Simulation summary

pair of bare Ru(0001) and, as its reference, amorphous Ta$_2$O$_5$ with 4.7 OH/nm², initial uptake of (2,4-dimethylpentadienyl)(ethylcyclopentadienyl)ruthenium with no inhibitor, precursor at 10 Pa
functional: transition-state theory on rev-vdW-DF2//r2SCAN+rVV10 (no better than guessing on published processes)
remark: this method missed its lab check on sticking probabilities; first steps on ideal surfaces, not a film's selectivity; one patch of a glass that a learned potential made; the limits are for a further step that takes 1 s or no time; the slab has a lower form; this approach missed its lab check on selectivity; uptake on Ru(0001) may be too high; uptake on Ta2O5 may be too low
lower estimate of log10 of the relative uptake rate, Ru(0001) vs. Ta$_2$O$_5$, at T = 150 °C: 1.3
lower estimate of log10 of the relative uptake rate, Ru(0001) vs. Ta$_2$O$_5$, at T = 250 °C: 6.7
lower estimate of log10 of the relative uptake rate, Ru(0001) vs. Ta$_2$O$_5$, at T = 350 °C: 6.4
upper limit of the log10 uptake-rate ratio Ru(0001)/Ta$_2$O$_5$ at 150 °C: 11.0
upper limit of the log10 uptake-rate ratio Ru(0001)/Ta$_2$O$_5$ at 250 °C: 9.8
upper limit of the log10 uptake-rate ratio Ru(0001)/Ta$_2$O$_5$ at 350 °C: 8.1